Calculated properties

gas-phase reaction AlCl3(NMe3) → AlCl3 + NMe3 by PBE0-D3(BJ) → Al-N distance to the leaving ligand in the reactant 2.004 Å, total Wiberg-Mayer bond order to the leaving ligand 0.41, relaxed force constant of the bond that breaks 149 N/m, Bader charge on the leaving ligand in the reactant 0.03 e, electronic dissociation energy to unrelaxed fragments 240 kJ/mol
the gas-phase reaction AlCl3(NH2Me) → AlCl3 + MeNH2 by PBE0-D3(BJ) → Al-N distance to the leaving ligand in the reactant 1.986 Å, total Wiberg-Mayer bond order to the leaving ligand 0.41, relaxed force constant of the bond that breaks 154 N/m, Bader charge on the leaving ligand in the reactant 0.04 e, electronic dissociation energy to unrelaxed fragments 218 kJ/mol
gas-phase reaction Al(NHMe)3 → Al(NHMe)2 + NHMe by PBE0-D3(BJ) → Al-N distance to the leaving ligand in the reactant 1.773 Å, total Wiberg-Mayer bond order to the leaving ligand 0.87, relaxed force constant of the bond that breaks 381 N/m, Bader charge on the leaving ligand in the reactant -0.82 e, electronic dissociation energy to unrelaxed fragments 406 kJ/mol
gas-phase reaction AlH3(NHMe2) → AlH3 + HNMe2 by PBE0-D3(BJ) → Al-N distance to the leaving ligand in the reactant 2.043 Å, total Wiberg-Mayer bond order to the leaving ligand 0.42, relaxed force constant of the bond that breaks 122 N/m, Bader charge on the leaving ligand in the reactant 0.01 e, electronic dissociation energy to unrelaxed fragments 167 kJ/mol
the gas-phase reaction AlMe2Cl(NH3) → AlMe2Cl + NH3 by PBE0-D3(BJ) → Al-N distance to the leaving ligand in the reactant 2.049 Å, total Wiberg-Mayer bond order to the leaving ligand 0.40, relaxed force constant of the bond that breaks 112 N/m, Bader charge on the leaving ligand in the reactant 0.03 e, electronic dissociation energy to unrelaxed fragments 146 kJ/mol
gas-phase reaction AlH3(NH2Me) → AlH3 + MeNH2 by PBE0-D3(BJ) → Al-N distance to the leaving ligand in the reactant 2.045 Å, total Wiberg-Mayer bond order to the leaving ligand 0.43, relaxed force constant of the bond that breaks 119 N/m, Bader charge on the leaving ligand in the reactant 0.02 e, electronic dissociation energy to unrelaxed fragments 159 kJ/mol
the gas-phase reaction AlCl2(NHiPr) → AlCl2 + NHiPr by PBE0-D3(BJ) → Al-N distance to the leaving ligand in the reactant 1.746 Å, total Wiberg-Mayer bond order to the leaving ligand 0.94, relaxed force constant of the bond that breaks 429 N/m, Bader charge on the leaving ligand in the reactant -0.77 e, electronic dissociation energy to unrelaxed fragments 418 kJ/mol
gas-phase reaction AlBr3(NMe3) → AlBr3 + NMe3 by PBE0-D3(BJ) → Al-N distance to the leaving ligand in the reactant 2.013 Å, total Wiberg-Mayer bond order to the leaving ligand 0.42, relaxed force constant of the bond that breaks 142 N/m, Bader charge on the leaving ligand in the reactant 0.02 e, electronic dissociation energy to unrelaxed fragments 234 kJ/mol
gas-phase reaction AlMeCl2(NH3) → AlMeCl2 + NH3 by PBE0-D3(BJ) → Al-N distance to the leaving ligand in the reactant 2.021 Å, total Wiberg-Mayer bond order to the leaving ligand 0.40, relaxed force constant of the bond that breaks 128 N/m, Bader charge on the leaving ligand in the reactant 0.03 e, electronic dissociation energy to unrelaxed fragments 169 kJ/mol
gas-phase reaction AlMe3(NHMe2) → AlMe3 + HNMe2 by PBE0-D3(BJ) → Al-N distance to the leaving ligand in the reactant 2.073 Å, total Wiberg-Mayer bond order to the leaving ligand 0.39, relaxed force constant of the bond that breaks 103 N/m, Bader charge on the leaving ligand in the reactant 0.02 e, electronic dissociation energy to unrelaxed fragments 148 kJ/mol